Simulation summary

According to DFT (PBEsol), hexagonal CoGeMn (P6<sub>3</sub>/mmc, No. 194) (+3% uniaxial strain along [11-20]) has a volume of 11.9 Å³ per atom.
According to TPSS, MgInCl3 (Pm-3m) has a volume of 24.7 Å³ per atom.